Computed values

polar orthorhombic ZrO₂ (space group 29) with cation-site Zn at 3.12% and compensating O vacancies on 1.56% of the O sublattice, one Zr₃₁ZnO₆₃ quasi-random supercell as a single-domain (001) film, equibiaxial strain of +2%, Voigt axes set with 1 on the long axis and 3 on the polarization vector counted from the fluorite structure; r2SCAN+rVV10 (remark: not checked against measurements); effective d33 of a film clamped by its substrate, along the film normal -6.03 pm/V
polar orthorhombic ZrO₂ (space group 29) with cation-site Ca at 6.25% and compensating O vacancies on 3.12% of the O sublattice, one Zr₃₀Ca₂O₆₂ quasi-random supercell as a single-domain (001) film, equibiaxial strain of +2%, Voigt axes set with 1 on the long axis and 3 on the polarization vector counted from the fluorite structure; r2SCAN+rVV10 (remark: not checked against measurements; the polar phase is strongly distorted; functionals disagree widely); effective d33 of a film clamped by its substrate, along the film normal -7.37 pm/V
polar orthorhombic ZrO₂ (space group 29) with cation-site Sc at 12.5% and compensating O vacancies on 3.12% of the O sublattice, one Zr₂₈Sc₄O₆₂ quasi-random supercell as a single-domain (001) film, equibiaxial strain of -2%, Voigt axes set with 1 on the long axis and 3 on the polarization vector counted from the fluorite structure; PBEsol (remark: not checked against measurements; the polar phase is strongly distorted); effective d33 of a film clamped by its substrate, along the film normal 6.06 pm/V
polar orthorhombic (Pca21) ZrO2 with Y on 12.5% of the cation sites and compensating vacancies on 3.12% of the O sites, (001) film at -2% biaxial strain, one quasi-random Zr28Y4O62 cell, single domain, axis 1 the long one and 3 along the polarization as counted from fluorite; PBEsol (remark: not checked against measurements; a more distorted form of the stress-free polar phase is lower; linear only in small strains; functionals disagree widely); effective d33 of a film clamped by its substrate, along the film normal 1.72 pm/V
wz-ZnO with a cation-site Cd concentration of 25%, (0001) film, -3% epitaxial strain, one Zn₃₆Cd₁₂O₄₈ SQS supercell, single-domain state; r2SCAN+rVV10 (remark: this method missed its lab check); effective d33 of a film clamped by its substrate, along the film normal 4.37 pm/V